{"formula": "orthorhombic strontium thioaluminate (SrAl2S4)", "sg": "#66", "case": "germanium substitutional on aluminum, site fraction 1/12", "xc": "DFT (r2SCAN)", "net spin moment of the cell [μB]": 1, "largest spin moment on one atom [μB]": 0.197}
{"formula": "tetragonal Mg-La-Pt compound MgLaPt", "sg": "#129", "case": "gold substitutional on platinum, site fraction 1/8", "xc": "SCAN", "density of states within about 0.4 eV of the Fermi level [states/eV per atom]": 0.667}